Simulation summary

[HSE06 (partly with r2SCAN force constants) + T-matrix and Boltzmann transport] gallium arsenide (GaAs), gallium-site germanium, +1 charge state, excluding phonon scattering by free carriers (remark: the same calculation in r2SCAN missed its lab check on dopants that give free carriers; the defect's scattering is probably a little low): defect concentration for a 10% reduction in lattice thermal conductivity at 300 K = 2e+20 per cm³
[ωB97M-V//r2SCAN+rVV10] amorphous SiO2 with 4.1 OH per 100 Å² of surface, tricarbonyl(cycloheptatriene)molybdenum adsorbed on a full inhibitor layer of (dimethylamino)trimethylsilane (bound by SiMe3(NMe2) + H* → SiC3H9* + C2H7N; 2.8 per nm²), less one molecule per cell,, 1.45 nm² periodic slab model (remark: not checked against measurements; one patch of a glass that a learned potential made; the slab has a lower form): energy change on adsorption of the intact molecule (negative if bound) = -0.82 eV
[r2SCAN] 3.0×10²¹ cm⁻³ B-doped SiC (polytype 4H, P63mc, C-site dopant fraction 6.25%), periodic supercell, dopant charge state q = 0, k site next to 4 Si, undoped r2SCAN cell parameters, site point group 3m, SOC not included (remark: not checked against measurements; another form is close in energy, and other methods may prefer it; its carriers are neither clearly free nor bound; the valence band edge is ill-defined): calculated center of gravity of the majority-spin in-gap impurity band relative to the valence-band maximum = 0.07 eV, calculated in-gap impurity band minimum above the VBM (majority spin) = -0.31 eV, calculated highest energy of the dopant-induced gap band in the majority spin channel with respect to the VBM = 0.60 eV, filling fraction of the dopant-induced majority-spin band in the gap = 77 %, dopant (B) contribution to the spin-majority defect band in the gap = 25 %, projection of the spin-up (majority) in-gap impurity band onto the atoms adjacent to B = 25 %
[HSE06 (relaxed in HSE06)] one N atom replacing one O atom in amorphous In-Zn oxide (In:Zn atomic ratio 2:1), O site originally coordinated by Zn (1.90 Å) and two In (2.05 and 2.08 Å) (remark: a learned potential made the glass; not checked against measurements, and a related check on crystals missed; one site in one model): donor ionization energy (+1/0) = 0.25 eV, donor level (+1/0) above Ev = 1.76 eV
[LAK on r2SCAN geometries] reduced-density amorphous InGaZnO4 (ρ = 5.53 g cm⁻³), Zn atom (bonded to 4 O; 3.72 Å from the defect) at interstitial H (charge +1; as a hydroxyl; nearest metals In at 2.6 Å, In at 2.6 Å, Ga at 2.8 Å, Zn at 3.1 Å and In at 3.1 Å) (remark: such values missed their lab check; a learned potential made the glass; includes a lasting rearrangement of the glass): ⁶⁷Zn NMR quadrupolar coupling parameter C_Q = -22.5 MHz
[rev-vdW-DF2] beta1-NiZn [P4/mmm]: highest phonon wavenumber, LO-TO splitting not included = 266 cm-1, ZPE = 0.032 eV per atom, molar vibrational entropy at 298 K (per mole of formula units) = 63.2 J/(mol K)
[B3LYP-D4/C-PCM with no outer waters] water-solvated [Cu(C3H6NO2)(H2O)] complex, T-shaped, singlet, ligand bound by 1 amine N and 1 carboxyl O; ligand, in any protonation state: β-alaninate: bond distance between the copper centre and the ligand's amine N atom = 1.958 Å, Cu–O_carboxyl bond distance = 2.215 Å, d(Cu–OH2) = 1.976 Å
[harmonic transition-state theory on r2SCAN+rVV10//rev-vdW-DF2] reaction Ru(C2H5)Cp(CO)2* → Ru(cyclo[CCHCHCHCH])(C2H5)(CO)2* + H* on Ru(0001) precovered with 10.1 O per nm², periodic surface cell of 1.59 square nanometres (remark: the same calculation in rev-vdW-DF2 missed its lab check on clean surfaces' barriers; may be too fast, as any rise to the separated fragments isn't counted): base-10 logarithm of the forward reaction rate constant in s⁻¹ at 200 °C = 1.7, base-10 logarithm of the forward reaction rate constant in s⁻¹ at 300 °C = 4.0, base-10 logarithm of the forward reaction rate constant in s⁻¹ at 400 °C = 5.6
[rev-vdW-DF2] an adlayer of atomic H on Si-terminated C49-TiSi2(021) (axes a < c < b), 1.36 nm² cell (remark: not checked against measurements; the surface itself rearranges): ΔEf per adsorbate at 22.1 nm^-2 vs. H2(g), mean = -0.10 eV, ΔEf per adsorbate at 23.6 nm^-2 vs. H2(g), mean = -0.08 eV
[r2SCAN on HSE06 geometries] silicon (Si), pair made of manganese at an interstitial site and boron at a substitutional site, charge 0, spin 2, about Cs symmetry, nucleus: Si with 4 Si at 2.35 to 2.42 Å and 1 Mn at 2.81 Å, 2.81 Å from the atom with the most spin, mean of 2 alike (remark: the isotropic part lacks core polarization): ²⁹Si isotropic hyperfine coupling constant = -4.29 MHz, ²⁹Si anisotropic hyperfine parameter b (with A∥ = a + 2b) = 0.39 MHz
[CCSD(T)//ωB97X-D3(BJ)] gas-phase dissociative electron attachment e⁻ + nBuSH → nBu⁻ + SH, parent molecule: 1-butanethiol (remark: not checked against measurements): thermodynamic threshold (T = 0 K) = 3.11 eV
[PBE0-D3(BJ)/SMD//B3LYP-D4 with no outer waters] aqueous conversion of [Sb(C6H6O7)(OH)] (distorted seesaw, singlet, ligand bound by 1 alcohol O and 2 carboxyl O, protonated at carboxyl O ×2) to [Sb(C6H6O7)(OH)(H2O)] (seesaw, singlet, ligand bound by 1 alcohol O and 1 carboxyl O, protonated at carboxyl O ×2), balanced by liquid water; ligand, in any protonation state: citrate (remark: not checked against measurements): standard Gibbs free energy change at 25 °C = 11.2 kJ mol⁻¹
[optB88-vdW//rev-vdW-DF2] SiCl2I2* → SiClI2* + Cl* on the Si-terminated NiSi2(111) surface (remark: not checked against measurements): reaction energy at infinite separation of the adsorbed species = -1.18 eV
[HSE06] O vacancy in the vicinity of the a-InGaZn4O7/a-Al2O3 interface, a-Al2O3 side of interface 1, d = 0.7 Å (remark: one site in one model; shallow levels aren't counted; includes a wider rearrangement of the stack; a lower structure may be missing): stable defect charge from VBM to CBM of amorphous InGaZn4O7 = 2 e
[HSE06 (partly with r2SCAN force constants) + T-matrix and Boltzmann transport] alpha-gallium oxide, hydrogen at an interstitial site, q = +1, without phonon-carrier scattering, orientational average (remark: the same calculation in r2SCAN missed its lab check on dopants that give free carriers; the defect's scattering is probably a little low): defect concentration for a 10% reduction in lattice thermal conductivity at 300 K = 1.9e+20 per cm³
[PBE0-D3(BJ) on r2SCAN+rVV10 geometries] OH-containing amorphous SiO2 (OH/Si molar ratio 1/6, cell composition Si36O75H6), reaction Si-O + NH3 → Si-NH2 + H-O of one molecule with one Si-O bond, averaged over 3 representative bonds (remark: the same calculation in r2SCAN+rVV10 missed its lab check on reaction energies; the glass is a bond-switching model): overall reaction energy from the free gas molecule and guest-free glass to the product (negative if downhill) = 0.92 eV